Computed values

r²SCAN+rVV10 gives monoclinic SnTa₂Te₄ (space group P2₁/c, no. 14) an elastic constant C11 of 131 GPa, an elastic constant C12 of 38.0 GPa, an elastic constant C13 of 10.1 GPa, an elastic constant C22 of 151 GPa, an elastic constant C23 of 12.0 GPa and an elastic constant C33 of 33.2 GPa.